compound, space group, functional, plasma frequency [eV], rms Fermi velocity [×10⁵ m/s], resistivity times mean free path [×10⁻¹⁶ Ω m²], lowest plasma frequency [eV], highest plasma frequency [eV], resistivity times mean free path along best axis [×10⁻¹⁶ Ω m²]
Ba2Ag5Zn4, C2/m, r2SCAN, 3.22, 4.79, 24.2, 2.63, 3.88, 17.3
UPt₂Ge₂ (uranium platinum germanide), No. 129, r2SCAN, 3.13, 3.99, 21.5, 2.23, 3.50, 18.0